Calculated properties

Calculations on the bond scission of adsorbed SiCl2 that gives SiCl* and Cl* on molybdenum (321) with harmonic transition-state theory on r2SCAN+rVV10//rev-vdW-DF2 (remark: the same calculation in rev-vdW-DF2 missed its lab check on barriers; no saddle, as the path falls straight to the products; a reactant or product has no intact minimum; further bonds break past the saddle) yield a log10 of the reverse rate coefficient in s⁻¹ per surface site at 300 °C, for unit coverages of the reacting species of 1.5.